First-principles data

Compound, Space group, System, Theory, Result
Cd2Fe3Si, R-3m, -, r²SCAN, lowest zone-center optical phonon frequency (negative if imaginary) 111.9 cm^-1
Ca2MgSe3, Cc, -, r²SCAN, lowest zone-center optical phonon frequency (negative if imaginary) 38.13 cm^-1; mean electronic dielectric constant ε_∞ 3.861; long-wavelength refractive index n_∞ averaged over polarisation directions 1.965
K₂SeI₄, I4/mmm, -, PET-MAD-S 1.6+D3(BJ) (machine-learned potential), lowest zone-center optical phonon frequency (negative if imaginary) 37.57 cm^-1
Ba2IrCu, R3m, -, GGA-PBEsol, lowest zone-center optical phonon frequency (negative if imaginary) 58.41 cm^-1
CuPS₃, P4₂/mnm, +1.2% uniaxial strain along [001], r²SCAN+D4, lowest zone-center optical phonon frequency (negative if imaginary) 43.50 cm^-1; mean electronic dielectric constant ε_∞ 6.722; long-wavelength refractive index n_∞ averaged over polarisation directions 2.593
LaLuV₂O₈, I4̄m2, -, HISS, lowest zone-center optical phonon frequency (negative if imaginary) 94.13 cm^-1
ZnGa₂GeN₄, Pm, -, r²SCAN, lowest zone-center optical phonon frequency (negative if imaginary) 127.9 cm^-1; mean electronic dielectric constant ε_∞ 5.645; long-wavelength refractive index n_∞ averaged over polarisation directions 2.376
SrLa₂O₂F₄, I4/mmm, -, SevenNet-0+D3(BJ) (machine-learned potential), lowest zone-center optical phonon frequency (negative if imaginary) 18.37 cm^-1